{"formula": "interstitial C atom in the vicinity of the a-HfO₂/a-InGaZn₄O₇ interface", "case": "1.1 Å into the amorphous InGaZn4O7 from interface 2, bonded to 3 O at charge +4, bonded to 1 In + 2 O at charge 0", "xc": "HSE", "remark": "one site in one model; a metastable level; the glass itself may hold the carrier; includes a wider rearrangement of the stack; the defect moves or rebonds away from this site; not converged with the cell's size; this method missed its lab check", "+1/0 CTL referenced to the VBM of amorphous InGaZn₄O₇ [eV]": 2.02, "EC − Et (+1/0, a-InGaZn₄O₇) [eV]": 0.46, "+1/0 CTL referenced to the VBM of amorphous HfO₂ [eV]": 2.04, "EC − Et (+1/0, a-HfO₂) [eV]": 3.52}
{"formula": "carbon substituting for oxygen near the interface of amorphous Al₂O₃ on amorphous InGaZn₄O₇", "case": "6.6 Å into the a-InGaZn₄O₇ from interface 1", "xc": "TASK", "remark": "one site in one model; the glass itself may hold the carrier; includes a wider rearrangement of the stack; the same calculation in HSE06 missed its lab check", "+2/-2 CTL referenced to the VBM of amorphous InGaZn₄O₇ [eV]": 1.68}